Computed values

[r²SCAN with HSE06 band edges] Ba2SrSeO6 [Fm-3m, cubic], vacant Sr site: no. of unpaired e⁻ (charge +2) = 2, no. of unpaired e⁻ (charge +1) = 1, no. of unpaired e⁻ (charge 0) = 0.00, no. of unpaired e⁻ (charge -2) = 0.00